Simulation summary

1. oxygen interstitial in a-InGaZnO4, settles as a peroxide anion when the defect charge is 0, O coordination 1.84 Å (Ga) and 2.18 Å (In), partner O coordination 1.98 and 2.02 Å (both Zn): r2SCAN meta-GGA (remark: a learned potential made the glass; not checked against measurements, and a related check on crystals missed; a single hole may be bound too weakly; one site in one model) effective correlation energy U -0.10 eV